Calculations on an O vacancy (charge +1; the missing O was bonded to 2 In, 1 Ga and 1 Zn; nearest metals Ga at 1.5 Å, Zn at 2.0 Å, In at 2.1 Å, In at 2.6 Å and Zn at 3.3 Å) in amorphous InGaZnO4 (cooled at 3 K/ps) with r2SCAN (remark: not checked against measurements; a learned potential made the glass; this form is never the stable one in HSE06) yield an RMS field spread σB of the whole In, Ga and H EPR hyperfine pattern about its center of gravity of 46.1 mT, a residual In, Ga and H hyperfine-induced ESR width without the dominant nucleus (SD of the full spectrum about its centre) of 14.8 mT and a spin-density participation ratio normalised to a cell of about 170 atoms of 0.056.